Calculated properties

At the DFT (PBEsol) level, Na<sub>3</sub>LiH<sub>4</sub>Se<sub>4</sub> (space group P2) (remark: doubtful: the cell and its end members may not have kept one structure) shows a LiHSe–NaHSe mixing energy (Ama2 endmembers as reference) of 9.280 meV atom⁻¹. At the DFT-LDA level, NaLiH<sub>2</sub>Se<sub>2</sub> (space group Pnn2) (remark: doubtful: it includes the strain energy of another functional's geometry) shows a LiHSe–NaHSe mixing energy (Ama2 endmembers as reference) of 39.05 meV atom⁻¹. According to PET-OMAD-S (machine-learned potential), NaLi<sub>3</sub>H<sub>4</sub>Se<sub>4</sub> (space group P2) (remark: doubtful: the cell and its end members may not have kept one structure) has a LiHSe–NaHSe mixing energy (Ama2 endmembers as reference) of 9.017 meV atom⁻¹.